DFT results

At the r²SCAN+U level, Co₃OF₅ (Pm) shows a mean Bader basin volume (Co) of 8.8 Å³, a mean Bader basin volume (O) of 13.2 Å³ and a mean Bader basin volume (F) of 12.3 Å³.

At the r²SCAN+rVV10 level, C₁₆H₂₂N₂O₂₀P₄Zn₃ (P-1) shows a mean Bader basin volume (N) of 13.8 Å³, a mean Bader basin volume (H) of 4.0 Å³, a mean Bader basin volume (Zn) of 9.6 Å³, a mean Bader basin volume (C) of 9.2 Å³, a mean Bader basin volume (P) of 3.5 Å³ and a mean Bader basin volume (O) of 16.3 Å³.

At the r2SCAN meta-GGA level, La₂MgGa (Cmcm) shows a mean Bader basin volume (La) of 28.3 Å³, a mean Bader basin volume (Mg) of 17.4 Å³ and a mean Bader basin volume (Ga) of 37.8 Å³.

According to r2SCAN meta-GGA, HfCrAl₄ (Pmma) has a mean Bader basin volume (Hf) of 17.5 Å³, a mean Bader basin volume (Cr) of 25.6 Å³ and a mean Bader basin volume (Al) of 14.1 Å³.

At the r²SCAN+U level, FrUCl₆ (R-3m) shows a mean Bader basin volume (Fr) of 44.0 Å³, a mean Bader basin volume (U) of 17.3 Å³ and a mean Bader basin volume (Cl) of 35.5 Å³.

At the r²SCAN+rVV10 level, Ba2InSnS5 (Cmc21) shows a mean Bader basin volume (Ba) of 26.1 Å³, a mean Bader basin volume (In) of 18.0 Å³, a mean Bader basin volume (Sn) of 19.0 Å³ and a mean Bader basin volume (S) of 29.8 Å³.

At the r2SCAN meta-GGA level, W₂FePt (I4/mmm) shows a mean Bader basin volume (W) of 14.5 Å³, a mean Bader basin volume (Fe) of 10.8 Å³ and a mean Bader basin volume (Pt) of 18.4 Å³.

At the r2SCAN meta-GGA level, Zr₄CrZn₃ (P4/mmm) shows a mean Bader basin volume (Zr) of 16.8 Å³, a mean Bader basin volume (Cr) of 19.9 Å³ and a mean Bader basin volume (Zn) of 19.9 Å³.

At the r²SCAN+U level, Ba4YFe3O12 (P-1) shows a mean Bader basin volume (Ba) of 22.9 Å³, a mean Bader basin volume (Y) of 11.7 Å³, a mean Bader basin volume (Fe) of 6.7 Å³ and a mean Bader basin volume (O) of 13.4 Å³.

At the r²SCAN+U+rVV10 level, V₂O₂IBr (Pmm2) shows a mean Bader basin volume (V) of 9.1 Å³, a mean Bader basin volume (O) of 12.4 Å³, a mean Bader basin volume (I) of 39.4 Å³ and a mean Bader basin volume (Br) of 33.6 Å³.

According to r²SCAN+rVV10, La₄GeSeS₂ (P2/m) has a mean Bader basin volume (La) of 23.2 Å³, a mean Bader basin volume (Ge) of 35.0 Å³, a mean Bader basin volume (Se) of 32.6 Å³ and a mean Bader basin volume (S) of 29.4 Å³.

At the r2SCAN meta-GGA level, CaAu6Zn (P4/mmm) shows a mean Bader basin volume (Ca) of 13.8 Å³, a mean Bader basin volume (Au) of 22.6 Å³ and a mean Bader basin volume (Zn) of 11.6 Å³.

According to r2SCAN meta-GGA, Ni₂SnSb (P-6m2) has a mean Bader basin volume (Ni) of 13.4 Å³, a mean Bader basin volume (Sn) of 19.5 Å³ and a mean Bader basin volume (Sb) of 21.7 Å³.

According to r2SCAN meta-GGA, NaLaGa₄S₈ (Fddd) has a mean Bader basin volume (Na) of 10.2 Å³, a mean Bader basin volume (La) of 21.5 Å³, a mean Bader basin volume (Ga) of 12.3 Å³ and a mean Bader basin volume (S) of 29.4 Å³.

At the r²SCAN+U level, K₂Mn₂(P₂O₇)F₂ (Pbcn) shows a mean Bader basin volume (K) of 20.1 Å³, a mean Bader basin volume (Mn) of 10.0 Å³, a mean Bader basin volume (P) of 2.9 Å³, a mean Bader basin volume (O) of 16.2 Å³ and a mean Bader basin volume (F) of 14.0 Å³.

At the r2SCAN meta-GGA level, SrPt₂P₃ (P2₁/c) shows a mean Bader basin volume (Sr) of 20.6 Å³, a mean Bader basin volume (Pt) of 25.8 Å³ and a mean Bader basin volume (P) of 19.5 Å³.